{"compound": "TaWS2Te2", "system": "2D form", "method": "DFT-LDA", "N(E) within ~0.2 eV of E_F [states/eV per atom]": 0.656}